We ran DFT (r2SCAN) on trigonal platinum indium sulfide Pt$_{2}$InS$_{3}$ (space group P-3m1, no. 164) and found that its average interband ε₂ between 800 and 2500 nm is 29. When Y8C3OS3 (space group R-3m) is calculated with DFT (r2SCAN), the average interband ε₂ between 800 and 2500 nm is 11. When tetragonal intermetallic HfIn$_{3}$ (space group I4/mmm, no. 139) is calculated with DFT (r2SCAN), the average interband ε₂ between 800 and 2500 nm is 17. When tetragonal strontium copper zinc arsenide Sr$_{2}$Cu$_{3}$ZnAs$_{4}$ (space group P-4m2, no. 115) is calculated with DFT (r2SCAN), the average interband ε₂ between 800 and 2500 nm is 7.8. We ran DFT (r2SCAN) on monoclinic intermetallic Sc$_{4}$Hf$_{4}$Zr (space group C2/m, no. 12) and found that its average interband ε₂ between 800 and 2500 nm is 39. When monoclinic cobalt rhodium sulfide Co$_{4}$RhS$_{8}$ (space group C2/m, no. 12) is calculated with DFT (r2SCAN), the average interband ε₂ between 800 and 2500 nm is 19. When Hf2Pd2Ge (space group P4/mbm) is calculated with DFT (r2SCAN), the average interband ε₂ between 800 and 2500 nm is 35. We ran DFT (r2SCAN) on hexagonal Zr$_{4}$ZnC$_{2}$S (space group P-6m2, no. 187) and found that its average interband ε₂ between 800 and 2500 nm is 28. We ran DFT (r2SCAN) on tetragonal calcium copper gallium germanide Ca$_{2}$Cu$_{3}$GaGe$_{4}$ (space group P-4m2, no. 115) and found that its average interband ε₂ between 800 and 2500 nm is 19. We ran DFT (r2SCAN) on tetragonal intermetallic Sc$_{4}$Pd$_{15}$Bi (space group P4/mmm, no. 123) and found that its average interband ε₂ between 800 and 2500 nm is 27. When monoclinic intermetallic Pd$_{3}$Pt$_{2}$Ga$_{2}$ (space group C2/m, no. 12) is calculated with DFT (r2SCAN), the average interband ε₂ between 800 and 2500 nm is 32. We ran DFT (r2SCAN) on tetragonal calcium magnesium palladium germanide CaMgPdGe$_{2}$ (space group I-4m2, no. 119) and found that its average interband ε₂ between 800 and 2500 nm is 21.